Formula	Space group	System	Theory	Remark	Result
Ruddlesden-Popper TiSr2O4	-	+2% biaxial strain in the (110) plane	PW91	doubtful	orientationally averaged effective hole mass (harmonic average) 1.569 m_e
ordered HfGa0.5Al0.5	Cmmm	-1% biaxial strain in the (010) plane	GGA-PBE	doubtful	average Fermi velocity 4.557 10⁵ m/s
Nb3TiO8	Immm	-1% biaxial strain in the (001) plane	r²SCAN	-	longest Ti bond length in the first coordination shell 1.967 Å; lattice strain perpendicular to the (001) planes 0.403 %
NbLiCl6	R-3	-	GGA-PBEsol	-	c13 8.78 GPa; c33 37.24 GPa; c44 11.38 GPa; Poisson's ratio from the Hill-averaged bulk and shear moduli 0.203; polycrystalline longitudinal sound velocity 3.180 km/s; polycrystalline shear wave velocity 1.942 km/s
ZnMn3SSe3	Pm	-	GGA-PBE	-	cell volume per atom 24 Å^3/atom
ordered GaSe0.5S0.5	-	ultrathin sheet	HSE03	-	calculated energy gap 3.0 eV
Pb6S5Se	P-3m1	-	GGA-PBEsol	-	unit-cell parameter a 4.197 Å; length of lattice vector c 20.56 Å; density 7.848 g/cc; mean NN distance 2.961 Å
In3AlAs4	Cm	-0.5% biaxial strain in the (001) plane	GGA-PBEsol	doubtful: the gap is so narrow that the bands may be crossed or inverted	calculated minimum direct energy gap 0.132 eV